First-principles data

Compound  Space group  Case  Functional  Result  experiment
Mg2Al2Se5  P-3m1, no. 164  strained +3% in shear between [1-100] and [0001]  rev-vdW-DF2  mh* (harmonic average over directions) 0.689 m₀; total energy per atom referenced to zero strain 0.738 meV per atom; τ 0.294 GPa  -
HgCl2  Cmc21, no. 36  -  r²SCAN+D3(BJ)  calculated minimum vertical band gap 3.329 eV  HgCl2 (Pnma): band gap = 4.4 eV